First-principles data

encounter complex of IrF6 and (CH3)3CNH2 in the gas-phase protolysis yielding Ir((CH3)3CNH)F5 and HF, quartet state by r2SCAN-D4//ωB97X-D3(BJ) (remark: not checked against measurements; strong spin-orbit coupling is left out) => enthalpy at 298 K relative to the separated reactants -74.7 kJ/mol
amorphous In-Ga-Zn-O (In:Ga:Zn = 3:1:1), Zn atom (neighbours O at 1.93, 1.96, 2.02 and 2.12 Å; nearest metal Zn at 3.10 Å; 2.3 Å from the defect) at an O vacancy (charge +2; the missing O was bonded to 2 In and 2 Zn; nearest metals In at 2.0 Å, Zn at 2.3 Å, Zn at 2.3 Å, In at 3.0 Å and Zn at 3.4 Å) by LAK ΔSCF on r2SCAN geometries (remark: not checked against measurements; a learned potential made the glass; includes a lasting rearrangement of the glass; without the cell's charged background, about 0.2 eV higher per unit of positive charge) => core-level Zn 2p binding-energy shift (relative to its element's mean in the defect-free film) 0.79 eV
gaseous RuF3⁻, quintet, anion of: ruthenium trifluoride by ωB97X-D3(BJ) => zero-point energy 0.102 eV
decomposition of surface-bound CCHCH2CHCCHCH2CO to surface-bound CCHCH2CHCCCH2CO and hydrogen adatom on Ir(111) by optB88-vdW//rev-vdW-DF2 (remark: not checked against measurements) => reaction energy (each species adsorbed separately) -0.03 eV
gas-phase DEA pathway of ReO2(NH2) with ReO2⁻ as the ionic fragment and NH2 as the neutral fragment by r2SCAN-D4//ωB97X-D3(BJ) (remark: not checked against measurements) => thermochemical threshold energy at 0 K 2.30 eV
Zr3Al [Pm-3m], Zr_i by r²SCAN (remark: a host atom left its site as it relaxed) => relaxation volume (216-site supercell) 36.3 Å³, distance from the defect atom to the nearest Al atom 3.04 Å
monoclinic zirconium dioxide, N_O-H_i complex, defect charge +2, O site with CN = 3, C1 point symmetry by PBEsol at r2SCAN's lattice => distance H···O (to the nearest acceptor that the defect's H faces) 2.12 Å, bond length N-H (at the defect) 1.038 Å
a-InGaZnO4 model prepared by cooling at 3 K/ps, O atom (bonded to 1 In, 1 Ga and 1 Zn at 1.85 to 2.19 Å), quenched, defect-free, sample ID 8 by r²SCAN (remark: such values missed their lab check; a learned potential made the glass) => quadrupole coupling C_Q of ¹⁷O 5.49 MHz, field-gradient asymmetry η 0.70
the reaction Mo(NH2)(HF)F2* → Mo(NH2)F2* + HF* on Mo/N-terminated β-Mo2N(001) by rev-vdW-DF2 => Mo-F distance in the transition state (breaking bond) 3.30 Å, magnitude of the transition state's imaginary frequency (rigid slab) 44 cm-1, net Bader charge on the adsorbate in the transition state -0.99 e, zero-point correction to the forward barrier -0.01 eV
surface dissociation step NH3* + * → NH2* + H* on Al/Co-terminated CoAl(110) by rev-vdW-DF2 => N-H distance in the transition state (breaking bond) 1.37 Å, magnitude of the transition state's imaginary frequency (rigid slab) 1065 cm-1, net Bader charge on the adsorbate in the transition state -0.36 e, zero-point correction to the forward barrier -0.17 eV
the gas-phase dissociation ReO2(OH) → ReO(OH) + O by B2GP-PLYP-D3(BJ)//ωB97X-D3(BJ) (remark: not checked against measurements) => bond dissociation energy at 0 K 7.17 eV
hydroxylated α-cristobalite SiO2(101) (single silanols, 4.9 OH/nm²), band of the torsion of OH bonded to Si (one mode per cell) at the reacting site before the step O-HfCl3* + H2S → O-HfCl2(SH)* + HCl (earlier: HfCl4 binds at O-H and loses Cl as HCl), 1.6 nm² supercell by GGA-PBEsol (remark: not checked against measurements; rough, from few k-points) => infrared intensity (per cell, summed over both in-plane directions) 110 km/mol
decomposition of surface-bound BH2OH to surface-bound BHOH and hydrogen adatom on Ru(0001) by harmonic transition-state theory on rev-vdW-DF2 (remark: this method missed its lab check on barriers; a bond is so stretched that an adsorbate may be little more than its pieces) => log10 of the backward rate constant in s⁻¹ (300 °C, per site at unit coverages) 9.5
substitutional Mg on the Ga site at the 180° domain wall lying in the (10-10) plane of wurtzite GaN, IDB* zigzag wall, q = -1, 99 Å² of wall per defect by LDA on r2SCAN+rVV10 geometries (remark: not checked against measurements; uncorrected for its images' field, which can attract the wall) => binding energy to the wall (positive if they attract) 0.104 eV, size of its energy difference between the two domains 0.000 eV
otherwise H-terminated Si(111), band of the rock of GeH3 bonded to Si (mixed with the motion of the slab's own bonds; 2 modes per cell) at the reacting site after the step GeH4(g) → GeH3* + H* (at two neighbouring top atoms (bare Si and bare Si)), 1.2 nm² supercell by r2SCAN+rVV10 (remark: the product may have lower forms; less sure, as it couples to atoms that were held) => harmonic wavenumber (intensity-weighted mean) 472 cm-1, harmonic wavenumber with D in place of H 399 cm-1
(21-32) twin boundary in hcp Zr by GGA-PBEsol (remark: the same calculation in r2SCAN missed its lab check) => grain boundary energy 0.614 J/m²